## In4GeP2S (I-42m, no. 121)
mBEEF results
heat of formation: -0.29 eV atom⁻¹

## BiSeCl (Cmc2_1, no. 36)
r2SCAN+D3(BJ) results
highest Γ-point phonon frequency of the simulation cell: 215.2 cm-1

## HfNi2Ge (P6_3/mmc, no. 194)
PBEsol results
B0: 186 GPa

## SrOBr (C2/m, no. 12)
rVV10 results
atomic volume: 24.7 A^3/atom

## BiSbAlS4Br (Cm, no. 8), (001)-plane biaxial strain: -2.4%
HSE06+D3(BJ) results
remark: without LO-TO splitting
ω_max(Γ): 371 cm-1

## Pt2Zn2Ga (P-3m1, no. 164)
MS1 results
near-Fermi-level density of states (DOS, window half-width ≈ 0.2 eV): 0.422 states/eV per atom

## Pt2CuZn (I4/mmm, no. 139)
HSE12s results
calculated bandgap energy: 0.00 eV

## ScTiNi4 (F-43m, no. 216)
AM05 results
near-Fermi-level density of states (DOS, window half-width ≈ 0.2 eV): 0.944 states/eV per atom